DFT results

BaAgN in C2/m, at 300 K / r2SCAN+rVV10 / heat-carrier mean free path (median): 11 nm / median heat-carrier speed: 1.5 km s⁻¹ / median relaxation time τ of the heat carriers: 6.7 ps
AgCaP in No. 62, calculated at 600 K / r2SCAN / heat-carrier mean free path (median): 12 nm / median heat-carrier speed: 2.3 km s⁻¹ / median relaxation time τ of the heat carriers: 5.2 ps
LiO₄PSr in No. 169, calculated at 600 K / r2SCAN / heat-carrier mean free path (median): 9.0 nm / median heat-carrier speed: 3.1 km s⁻¹ / median relaxation time τ of the heat carriers: 3.1 ps
FeZr2S4 in Cm, at 600 K / r2SCAN / heat-carrier mean free path (median): 48 nm / median heat-carrier speed: 3.0 km s⁻¹ / median relaxation time τ of the heat carriers: 14 ps
O₈P₂SbV in No. 11, calculated at 600 K / r2SCAN+U / heat-carrier mean free path (median): 8.8 nm / median heat-carrier speed: 2.7 km s⁻¹ / median relaxation time τ of the heat carriers: 3.2 ps
B₃O₆Tb in No. 60, calculated at 300 K / r2SCAN / heat-carrier mean free path (median): 18 nm / median heat-carrier speed: 3.0 km s⁻¹ / median relaxation time τ of the heat carriers: 6.3 ps
CuHfRbSSe₂ in No. 63, calculated at 300 K / r2SCAN / heat-carrier mean free path (median): 15 nm / median heat-carrier speed: 2.0 km s⁻¹ / median relaxation time τ of the heat carriers: 8.3 ps
La₄MgO₁₃Si₃ in No. 173, calculated at 600 K / r2SCAN / heat-carrier mean free path (median): 6.7 nm / median heat-carrier speed: 2.8 km s⁻¹ / median relaxation time τ of the heat carriers: 2.4 ps
CuO₈S₂Zn in No. 14, calculated at 600 K / r2SCAN / heat-carrier mean free path (median): 5.2 nm / median heat-carrier speed: 2.7 km s⁻¹ / median relaxation time τ of the heat carriers: 1.9 ps
BaP₄Te₂ in No. 62, calculated at 300 K / r2SCAN+rVV10 / heat-carrier mean free path (median): 18 nm / median heat-carrier speed: 1.9 km s⁻¹ / median relaxation time τ of the heat carriers: 9.0 ps
Al₉Rh₂ in No. 14, calculated at 600 K / r2SCAN / heat-carrier mean free path (median): 12 nm / median heat-carrier speed: 3.8 km s⁻¹ / median relaxation time τ of the heat carriers: 2.6 ps
ZrCuSiAs-type LaMnAsO in P4/nmm, at 300 K / r2SCAN / heat-carrier mean free path (median): 41 nm / median heat-carrier speed: 2.4 km s⁻¹ / median relaxation time τ of the heat carriers: 18 ps